Computed values

tetragonal Sr₂MgMn₂P₂O₂ in No. 139 | DFT-r2SCAN | density 4.43 g/cm3 | E_hull (compound itself excluded from the hull) -14 meV atom⁻¹ | energy of cohesion 4.57 eV atom⁻¹
tetragonal VMoO₅ in No. 85, bands: r2scan | DFT-r2SCAN | frontier d-electron bandwidth W 1.22 eV | largest hopping integral in the frontier d bands 0.142 eV | spread of the on-site energies of the frontier d orbitals 0.00 eV